Simulation summary

Calculations on the gas-phase reaction CH3CH(CH3)NHCCH → CH3CHNHCCH + CH3 with PBE0-D3(BJ) (remark: not checked against measurements) yield a reaction enthalpy at 298 K of 335.4 kJ/mol and a reaction entropy at 298 K and 1 bar of 181 J/(mol K).
Calculations on a nitrogen interstitial in c-Si (charge 0, spin 1/2, about Cs symmetry, nucleus: Si with 4 Si at 2.33 to 2.36 Å, 3.72 Å from the atom with the most spin, mean of 2 alike) with PBEsol on HSE06 geometries yield a net spin on the atom (in its Voronoi cell) of 0.029 electrons.
Calculations on the H$_3$PO$_4$-assisted Si(NH$_2$)$_2$(OH)-N(SiH$_3$)$_2$ + H2O reaction (aqueous Si–N cleavage, silicon nitride cluster model) (3 additional explicit water molecules, 1 M etchant, associative mechanism) with ωB97M-V/C-PCM//B3LYP-D4 (remark: this method missed its lab check; probably overstates the barrier, as another protonated group would leave first; ωB97M-V's Si-N barriers are far below those from measured etch rates) yield a Gibbs energy barrier at 25 °C (largest rise from the reactants or any minimum reached first) of 64.9 kJ/mol and a log10 of the Eyring rate per bond in s⁻¹ (25 °C, 1 mol/L of etchant) of 1.4.
Calculations on an S atom (bonded to H and C, and to Hf of the surface; donating an H bond to O) of intact adsorbed PhSH on HfO$_2$(-111) (monoclinic, hydroxylated, 2.3 terminal OH nm⁻² + 2.3 bridging OH nm⁻²) (at a coverage of 0.76/nm²) with PBEsol ΔSCF on r²SCAN+rVV10 geometries (remark: not checked against measurements) yield a core-level S 2p3/2 binding-energy shift (relative to S bonded to H and C in gaseous PhSH) of -1.13 eV.
With r2SCAN, we obtain for interstitial H in amorphous In-Ga-O with an In/Ga atomic ratio of 2/1 (180-atom supercell, sample 4) (remark: a learned potential made the glass; not checked against measurements; the RPA puts such levels lower in energy) a transition level below conduction band (+1/-1, between each charge's most stable site, counting only the hydride at -1) of -1.08 eV.
Calculations on the capture of a free electron by vapor-phase Mo(CO)5(N2) with dissociation to Mo(CO)4(N2)⁻ + CO with r²SCAN-D4//ωB97X-D3(BJ) (remark: not checked against measurements) yield a thermochemical threshold energy at 0 K of -0.30 eV.
Calculations on a Zn atom (bonded to 4 O; 3.37 Å from the defect) at an O vacancy holding one H (charge +1; as H on metal; the missing O was bonded to 1 In and 2 Ga; nearest metals Ga at 1.8 Å, In at 2.1 Å, Ga at 2.8 Å, Ga at 3.2 Å and Ga at 3.2 Å) in amorphous In-Ga-Zn oxide (In:Ga:Zn = 1:3:2) with r2SCAN (remark: not checked against measurements; a learned potential made the glass; without the cell's charged background, about 0.2 eV higher per unit of positive charge; with the core hole its sign may differ) yield an initial-state Zn 1s binding-energy shift (relative to its element's mean in the defect-free film) of 0.04 eV and an initial-state Zn 1s binding-energy shift (relative to the same atom without the defect) of -0.11 eV.
Calculations on interstitial nickel at the 30° Shockley partial with an arsenic core in GaAs (F-43m) (Burgers vector 1/6⟨112⟩, line along ⟨110⟩, glide plane (111), core structure: glide set, with its core atoms paired along the line, one defect per 16.0 Å of line) with r2SCAN (remark: not checked against measurements) yield a transition level above the bulk valence band (+1/0, in the bulk) of 0.17 eV.
With HSE06 on r²SCAN+rVV10 geometries, we obtain for barium-doped ZrO$_2$ in the polar Pca2_1 phase, Ba on 3.12% of cation sites with compensating V_O on 1.56% of O sites ((001) film with ε$_{xx}$ = ε$_{yy}$ = -1% in the film plane, one Zr$_{31}$BaO$_{63}$ SQS supercell, homogeneous reversal via space group Pbcm, O atoms traversing the cation planes) a theoretical band gap (at the transition state) of 5.0 eV.
With DD-r²SCAN + one-dimensional multiphonon theory with HSE06 coupling, we obtain for interstitial C in diamond-cubic Ge (Fd-3m) (net spin 1 μB at charge +1 and 0 μB at charge 0) (remark: the spin is unsure; from an extrapolated curve; such values missed their lab check badly, and real capture can be far faster) a direct multiphonon capture cross-section at 300 K (hole capture at charge 0) of 5.7e-15 cm².
With PBEsol + Boltzmann transport with a constant mean free path, we obtain for Pd$_2$Sb (Cmc2$_1$) (r2SCAN cell and atomic positions, with b > c > a) (remark: the same calculation in r2SCAN missed its lab check; a component's sign depends on the scattering that is assumed) an ordinary weak-field Hall coefficient at 295 K (negative if electron-like) (field along a) of -11.3 ×10⁻¹⁰ m³/C, an ordinary weak-field Hall coefficient at 295 K (negative if electron-like) (field along b) of 5.02 ×10⁻¹⁰ m³/C, an ordinary weak-field Hall coefficient at 295 K (negative if electron-like) (field along c) of 3.01 ×10⁻¹⁰ m³/C and an ordinary weak-field Hall coefficient at 295 K (negative if electron-like) (averaged over directions) of -1.09 ×10⁻¹⁰ m³/C.
With r²SCAN+rVV10, we obtain for polar orthorhombic (Pca21) HfO2 with Gd on 6.25% of the cation sites, Si on 3.12% of the cation sites and compensating vacancies on 1.56% of the O sites (stress-free, one quasi-random Hf29Gd2SiO63 cell, uniform polarization reversal with oxygen crossing the cation planes, through Pbcm) (remark: this method missed its lab check; real films switch at far lower fields) an intrinsic coercive field from the path's steepest slope (forward) of 20.2 MV/cm and an intrinsic coercive field from the path's steepest slope (backward) of 22.6 MV/cm.
Calculations on Si–Si backbond cleavage by aqueous HF$_2$⁻ at SiF-Si in the H-terminated Si9 dimer cluster model of Si(100) (3 additional explicit water molecules, 1 M etchant, associative mechanism) with ωB97M-V/C-PCM//B3LYP-D4 (remark: this method missed its lab check; rough, as its top isn't a saddle; B3LYP-D4 and ωB97M-V disagree, so the saddle may be misplaced) yield a Gibbs energy barrier at 25 °C (largest rise from the reactants or any minimum reached first) of 67.2 kJ/mol and a log10 of the Eyring rate per bond in s⁻¹ (25 °C, 1 mol/L of etchant) of 1.0.
Calculations on a vacancy of Si next to interstitial Li in alpha-quartz SiO2 (P3221) (charge -2, spin 1/2, about C1 symmetry, nucleus: O with 1 Si at 1.59 Å and 1 Li at 1.86 Å, 2.32 Å from the atom with the most spin) with DD-PBE0 on HSE06 geometries (remark: HSE06, which gave the structure, may spread the hole too far) yield an isotropic ¹⁷O hyperfine coupling a of -102 MHz, an axial ¹⁷O hyperfine coupling b (A∥ = a + 2b) of -44.0 MHz, a quadrupole coupling eQVzz/h of ¹⁷O of -5.07 MHz and a net spin on the atom (in its Voronoi cell) of 0.270 electrons.
Calculations on N substituting for Al in an off-center position in Re$_2$Al (I4/mmm) with PBEsol + defect scattering theory (remark: not checked against measurements) yield a residual resistivity in the dilute limit (averaged over directions) of 21.7 μΩ cm per at.%.
Calculations on an isolated neutral Sb–Hf atom pair (pair energy minus the sum of the isolated-atom energies, lowest state found) with scalar-relativistic ωB97M-V (remark: not checked against measurements; lacks spin-orbit coupling, which matters here) yield an interaction energy (1.8 Å apart) of 9.232 eV, an interaction energy (2 Å apart) of 2.085 eV, an interaction energy (2.2 Å apart) of -1.074 eV and an interaction energy (2.4 Å apart) of -2.114 eV.
Calculations on wurtzite Al0.75Sc0.25N with La on 8.33% of the cation sites ((0001) film at 0% biaxial strain, one quasi-random Al32Sc12La4N48 cell, single domain) with LDA (remark: not checked against measurements) yield an elastic constant C11 of 266 GPa, an elastic constant C12 of 146 GPa, an elastic constant C13 of 124 GPa, an elastic constant C33 of 221 GPa and an elastic constant C44 of 80 GPa.
With HISS, we obtain for V_O with added F near the a-SiO$_2$/a-InGaZnO$_4$ interface (model 2) (within non-crystalline InGaZnO$_4$, 0.5 Å from interface no. 1) (remark: one site in one model; shallow levels aren't counted) a stable charge across the gap of amorphous InGaZnO4 of 1 e.
With transition-state theory on RPBE, we obtain for a single Rh adatom on a (1×1) Rh monolayer on Cu(111) (remark: not checked against measurements; the program warned about an electronic state; the added element's arrangement is assumed; the prefactor is assumed, and may be tenfold off) a rate per path of hopping in the easiest direction (25 °C) of 3.4e+10 s⁻¹ and a rate per path of hopping in the easiest direction (100 °C) of 1.2e+11 s⁻¹.
Calculations on the gas-phase dissociative ionization e⁻ + CH2=CMeCOOMe → CH3C(CH2)CO⁺ + OCH3 + 2 e⁻ (parent molecule: methyl methacrylate) with PBE0-D3(BJ)//ωB97X-D3(BJ) yield a thermochemical threshold energy at 0 K of 10.81 eV.
Calculations on the reaction Ti(CH3)Cp2* → TiCp2* + CH3* on Al-terminated Al3Ti(110) with harmonic transition-state theory on rev-vdW-DF2 (remark: this method missed its lab check on barriers; a bond is so stretched that an adsorbate may be little more than its pieces; only an estimate, as no saddle converged) yield a log10 of the backward rate constant in s⁻¹ (300 °C, per site at unit coverages) of 10.2.
With LAK on r²SCAN geometries, we obtain for a Zn atom (neighbours O at 1.95, 1.96, 1.98 and 2.09 Å; nearest metal Zn at 2.89 Å; 2.54 Å from the defect) at interstitial H (charge +1; as a hydroxyl; nearest metals Zn at 2.5 Å, In at 2.6 Å, Zn at 2.6 Å, Ga at 2.7 Å and Zn at 2.9 Å) in InGaZnO$_4$ in a low-density amorphous state at 5.53 g/cm³ (remark: such values missed their lab check; a learned potential made the glass; the structure isn't a minimum in HSE06; includes a lasting rearrangement of the glass) a quadrupole coupling C_Q of ⁶⁷Zn of 26.8 MHz and a field-gradient asymmetry η of 0.76.
Calculations on NH$_3$ on β-Ga$_2$O$_3$(010) with a fluorinated surface of 2.9 terminal and 8.7 bridging F per nm² (intact molecule, surface coverage 0.73 nm^-2) with r²SCAN+rVV10 (remark: the surface is metastable, as it has a lower form; a bond of the surface opens) yield a deformation energy of the surface of 0.73 eV, a deformation energy of the adsorbate of 0.03 eV, an interaction energy of the deformed adsorbate and surface of -2.96 eV, a nonlocal dispersion term of the adsorption energy of -0.12 eV, a zero-point energy change on adsorption of 0.16 eV and a highest harmonic wavenumber of the adsorbate of 3569 cm-1.
Calculations on a single N-for-Pt substitution 4.0 Å under the terminating Si plane of PtSi(011) (cell edges b₀ < a₀ < c₀, N sits off the site in the optimized structure) with RPBE on rescaled rev-vdW-DF2 geometries (remark: the same calculation in rev-vdW-DF2 missed its lab check on pure metals) yield a substitution energy (N taken from gaseous NH3 minus 3/2 H2, Pt returned to solid Pt) of 2.53 eV.
Calculations on the elementary step N$_2$H$_4$* → NH$_2$NH* + H* on Mo(110) precovered with 1.7 cyclopentadienyl groups per nm² (lateral cell area: 1.75 nm²) with RPBE//rev-vdW-DF2 (remark: any barrier to entering the layer is left out) yield an energy of the transition state relative to the gas-phase reactant of 0.08 eV.
With ωB97M-V//ωB97X-D3(BJ), we obtain for the gas-phase dissociation Al(NMe2)3⁻ → Al(NMe2)2 + NMe2⁻ (remark: not checked against measurements; the ion is at best metastable) a dissociation energy at 0 K of 3.27 eV.
Calculations on V_O near the a-HfO$_2$/a-InGaZnO$_4$ interface (at a depth of 2.7 Å in amorphous InGaZnO$_4$ from interface 1, with 1 Ga, 1 In and 1 Zn nearest neighbors) with HISS (remark: one site in one model; one charge is only metastable; the glass itself may hold the carrier; a lower structure may be missing; the same calculation in HSE06 missed its lab check) yield a transition level above valence band of amorphous InGaZnO4 (+2/+1) of 3.66 eV.
Calculations on CaPb$_3$ (Pm-3m) (structure optimized with r2SCAN) with HSE06 (remark: the lattice has imaginary phonons at 295 K in one or more functionals) yield a mean Fermi velocity of 10.6 ×10⁵ m/s.
Calculations on the gas-phase dissociative electron attachment e⁻ + ZnMe(CH2SiMe3) → Zn(CH2SiMe3) + CH3⁻ with ωB97M-V//ωB97X-D3(BJ) (remark: not checked against measurements) yield a thermochemical threshold energy at 0 K of 3.11 eV.
Calculations on a pair of neutral Cs atoms in vacuum (minimum-energy electronic state among those found) with scalar-relativistic r²SCAN yield a highest occupied orbital energy (3.75 Å apart) of -2.43 eV and a highest occupied orbital energy (4 Å apart) of -2.40 eV.
Calculations on the reaction Si-H + HF → Si-F + H2 of one molecule with one Si-H bond in a-SiCN:H with 21 at.% H (modeled as Si$_{46}$N$_{32}$C$_{26}$H$_{28}$) (at one 1.49 Å bond picked for a low transition state, with the attacked Si bonded to 1 H, 1 N and 2 C, and the leaving H to 1 Si, in the product) with r²SCAN+rVV10 (remark: the glass is a bond-switching model; other bonds change too) yield a Bader charge of the attacked Si of 2.96 e and a Bader charge of the molecule's F of -0.88 e.
With r2SCAN, we obtain for Re on Sc's site in ScAl7N8 (Cm) (an ordered alloy) (remark: this charge state isn't settled) a distance from the Re atom to its nearest neighbour, N (charge -1) of 2.06 Å and a displacement of the Re atom from the lattice site (charge -1) of 0.27 Å.